* dehydrated amorphous SiO2 surface exposing strained silicon atoms and bearing 1.4 free OH groups per square nanometer, O atom (bonded to C, and to Si of the surface) of intact adsorbed CF3COOH, surface coverage 0.69 nm⁻²: HSE06 ΔSCF on r2SCAN+rVV10 geometries (remark: its lab check passed, but had no case like this; one small patch, and a learned potential made the glass; the surface is metastable, as it has a lower form; at best metastable, as a reacted form is lower) core-level O 1s binding energy (from the vacuum level of the adsorbate-free surface, calibrated to one measured line) 540.51 eV, core-level O 1s binding-energy shift (relative to the substrate's own line) 2.35 eV
* low-density a-InGaZnO4 (ρ = 4.75 g/cm³), O atom (bonded to 1 In, 1 Ga and 1 Zn; 2.78 Å from the defect) at an O vacancy (charge +2; the missing O was bonded to 1 In, 1 Ga and 1 Zn; nearest metals Zn at 1.9 Å, In at 2.2 Å, Ga at 2.5 Å, Ga at 3.2 Å and Ga at 3.3 Å): HSE06 on r2SCAN geometries (remark: such values missed their lab check; a learned potential made the glass) quadrupole coupling C_Q of ¹⁷O 5.13 MHz